Simulation summary

Within RPBE//rev-vdW-DF2, SiH2F2_ad → SiH2F_ad + F_ad on PtSi (011) (Si-terminated, axes b < a < c) is found to have an apparent activation energy relative to the gas-phase reactant of 1.05 eV. the reaction Mo((CH3)3CN)2(N(CH3)2)2* → Mo((CH3)3CN)2(N(CH3)2)* + N(CH3)2* on Si-terminated hexagonal MoSi2(10-11) was studied in RPBE//rev-vdW-DF2, where its apparent activation energy relative to the gas-phase reactant equals 0.90 eV. Within RPBE//rev-vdW-DF2, the elementary step cyclo[CH2CH2CH2CH2CH2]* → cyclo[CH2CH2CH2CH2CH]* + H* on the Cu(111) surface is found to have an apparent activation energy relative to the gas-phase reactant of 2.05 eV. the reaction Co(iPr-amd)2* → Co(CH3CH(CH2)NC(CH3)NCH(CH3)CH3)(iPr-amd)* + H* on Al/Co-terminated CoAl(110) (iPr-amd: N,N'-diisopropylacetamidinate) was studied in rev-vdW-DF2 (remark: this method missed its lab check), where its apparent activation energy relative to the gas-phase reactant equals -2.28 eV. the reaction Rh(cod)(Cp)* → Rh(cod)* + (Cp)* on Rh(111) precovered with 5.1 O per nm² (1.57 nm² cell, cod: 1,5-cyclooctadiene) was studied in r2SCAN+rVV10//rev-vdW-DF2 (remark: the same calculation in rev-vdW-DF2 missed its lab check on clean surfaces' barriers; any barrier to entering the layer is left out; the saddle is mainly another motion than the bond's breaking; the slab's lower magnetic state isn't used), where its apparent activation energy relative to the gas-phase reactant equals -1.36 eV. SiBrCl3* dissociation to SiCl3* + Br* over Si-terminated TiSi(210) (lattice constants b < c < a) was studied in RPBE//rev-vdW-DF2, where its apparent activation energy relative to the gas-phase reactant equals 0.61 eV. the bond-breaking step HCOOH* → HCOO* + H* on fluorine-precovered iridium (111), 11.6 F nm⁻² (surface cell area 1.03 nm²) was studied in optB88-vdW//rev-vdW-DF2 (remark: the same calculation in rev-vdW-DF2 missed its lab check on clean surfaces' barriers; the barrier may be too high, as the path starts above the reactants' lowest state; any barrier to entering the layer is left out), where its apparent activation energy relative to the gas-phase reactant equals -0.73 eV. Within r2SCAN+rVV10//rev-vdW-DF2, the dissociation of C2H2* into CHC* and H* on the Al-terminated θ-CuAl2(001) surface precovered with 13.7 O atoms/nm² (surface cell area 1.46 nm²) (remark: the same calculation in rev-vdW-DF2 missed its lab check on clean surfaces' barriers; the layer has a lower arrangement that the search missed; the surface itself rearranges; counts from the reactant's rearranged layer; may include a further rebuilding of the surface) is found to have an apparent activation energy relative to the gas-phase reactant of 0.27 eV and a TS energy shift, covered minus clean surface, gas-referenced of 1.02 eV. Within r2SCAN+rVV10//rev-vdW-DF2, the reaction Ru(EtCp)(dmpd)* → Ru(cyclo[C(CHCH3)CHCHCHCH])(dmpd)* + H* on Ru(0001) precovered with 7.5 O per nm² (1.59 nm² cell, dmpd: 2,4-dimethylpentadienyl) (remark: the same calculation in rev-vdW-DF2 missed its lab check on clean surfaces' barriers; the barrier may be too high, as the path starts above the reactants' lowest state; any barrier to entering the layer is left out) is found to have an apparent activation energy relative to the gas-phase reactant of -0.78 eV. Within rev-vdW-DF2, Si3H8* dissociation to SiH3SiH2* and SiH3* on the Si termination of ZrSi2(021) (c < a < b setting) (remark: this method missed its lab check; the saddle is mainly another motion than the bond's breaking) is found to have an apparent activation energy relative to the gas-phase reactant of -0.71 eV. Within RPBE//rev-vdW-DF2, the reaction CH3C(CH2)CH3* → CH3C(CH2)CH2* + H* on Ru/Si-terminated CsCl-type RuSi(110) is found to have an apparent activation energy relative to the gas-phase reactant of 1.24 eV. Within optB88-vdW//rev-vdW-DF2, the reaction SiH3N(C(CH3)(NCH3))(CH3)* → SiH2N(C(CH3)(NCH3))(CH3)* + H* on Co(0001) (remark: the same calculation in rev-vdW-DF2 missed its lab check; it probably has a faster way to split; only an estimate, as no saddle converged; a reactant or product has no intact minimum) is found to have an apparent activation energy relative to the gas-phase reactant of -0.42 eV. Within optB88-vdW//rev-vdW-DF2, the reaction BH3* → BH2* + H* on Mo(110) precovered with 1.7 (CH3)3CN per nm² (1.75 nm² cell) (remark: the same calculation in rev-vdW-DF2 missed its lab check on clean surfaces' barriers; any barrier to entering the layer is left out) is found to have an apparent activation energy relative to the gas-phase reactant of -2.51 eV. the reaction Al(CH3CH(CH2)CH3)2(CH3)* → Al(CH3CH(CH2)CH3)(CH3)* + CH3CH(CH2)CH3* on Al-terminated Al3Ta(110) was studied in r2SCAN+rVV10//rev-vdW-DF2 (remark: the same calculation in rev-vdW-DF2 missed its lab check; the saddle has no imaginary mode on a rigid slab; the path may not begin at the reactant's pose), where its apparent activation energy relative to the gas-phase reactant equals -1.35 eV. the reaction Si2Cl6* → SiCl2SiCl3* + Cl* on Ni/Si-terminated NiSi(111) was studied in RPBE//rev-vdW-DF2, where its apparent activation energy relative to the gas-phase reactant equals 1.27 eV. *SiI4 → *SiI3 + *I on TaSi2(10-12) (Si-terminated) was studied in RPBE//rev-vdW-DF2 (remark: it probably has a faster way to split), where its apparent activation energy relative to the gas-phase reactant equals 0.47 eV. Within rev-vdW-DF2, the reaction HCl* → Cl* + H* on Si-terminated C54-TiSi2(111) precovered with 7.3 Cl per nm² (1.36 nm² cell) (remark: this method missed its lab check on clean surfaces' barriers; the layer has a lower arrangement that the search missed; the surface itself rearranges; counts from the reactant's rearranged layer; the top may be too high, as its layer is in a higher form than the reactant's; may include a further rebuilding of the surface) is found to have an apparent activation energy relative to the gas-phase reactant of 0.02 eV and a TS energy shift, covered minus clean surface, gas-referenced of 0.16 eV. Within r2SCAN+rVV10//rev-vdW-DF2, SiI3OC(CH3)(CHC(CH3)(O))* → SiI2OC(CH3)(CHC(CH3)(O))* + I* on Si-terminated CoSi2(111) (remark: the same calculation in rev-vdW-DF2 missed its lab check) is found to have an apparent activation energy relative to the gas-phase reactant of -1.35 eV. *SiCl4 → *SiCl3 + *Cl on Mo3Si(110) (Si-terminated) was studied in RPBE//rev-vdW-DF2 (remark: DFT didn't follow the whole path), where its apparent activation energy relative to the gas-phase reactant equals 0.92 eV. Within RPBE//rev-vdW-DF2, the reaction AlH2(acac)* → AlH(acac)* + H* on Al/Ir-terminated IrAl(110) (acac: acetylacetonate) is found to have an apparent activation energy relative to the gas-phase reactant of -2.62 eV. Within RPBE//rev-vdW-DF2, the reaction AlH3(N(CH3)3)* → AlH3* + N(CH3)3* on Al/Ni-terminated NiAl(110) precovered with 22.4 Ni per nm² (0.94 nm² cell) (remark: the barrier may be far too high, as the path may not begin at the reactant's lowest pose; only an estimate, as no saddle converged) is found to have an apparent activation energy relative to the gas-phase reactant of -1.11 eV. Within RPBE//rev-vdW-DF2, the reaction SiF4* → SiF3* + F* on Co/Si-terminated CoSi(100) (remark: DFT didn't follow the whole path) is found to have an apparent activation energy relative to the gas-phase reactant of 1.27 eV. the dissociation of Al(N(CH3)2)2(acac)* into Al(N(CH3)2)(acac)* and N(CH3)2* on Al/Rh-terminated RhAl(110) (acac: acetylacetonate) was studied in RPBE//rev-vdW-DF2 (remark: the top lies below the separated reactants or products), where its apparent activation energy relative to the gas-phase reactant equals 0.06 eV. SiCl2I2_ad → SiClI2_ad + Cl_ad on IrSi (011) (Si-terminated, axes b < a < c) was studied in RPBE//rev-vdW-DF2 (remark: only an estimate, as no saddle converged), where its apparent activation energy relative to the gas-phase reactant equals 1.07 eV.